First-principles data

C on Ga's site in zinc-blende GaAs (space group F-43m) (charge -1) was studied in HSE (remark: from a small supercell, whose images affect the defect strongly; the force constants are rough), where its radial force constant kr between C and each of its 4 nearest As neighbours equals 3.1 eV/Å².
A carbon atom occupying an aluminum lattice site in zincblende aluminum arsenide (space group F4̄3m, #216) (q = -1) was studied in HSE (remark: from a small supercell, whose images affect the defect strongly; the force constants are rough), where its radial force constant kr between C and each of its 4 nearest As neighbours equals 2.9 eV/Å².